{"compound": "HCl-dosed clean amorphous HfO2, 10.0 HCl/nm²", "system": "recoil ejection of HCl from the surface, single-trajectory MD, 0.4014 eV outward-normal recoil of the intact HCl, which has no covalent bonds to the surface and its Cl 1.31 Å below the highest atom, 1.19 nm² cell, 0 K", "method": "r2SCAN molecular dynamics", "remark": "may be off, as the trajectory didn't conserve energy well; a learned potential made the glass", "rise of the HCl (at 35.8 fs) [Å]": 0.51, "rise of the HCl (at 74.8 fs) [Å]": 1, "rise of the HCl (at 119.8 fs) [Å]": 1.51, "rise of the HCl (at 169.3 fs) [Å]": 2.01, "rise of the HCl (at 224.8 fs) [Å]": 2.51, "rise of the HCl (at 286.3 fs) [Å]": 3.01}